Simulation summary

At the r2SCAN level, Ta5W17GeSb [I4/mmm] shows a volume of 16.9 Å^3/atom.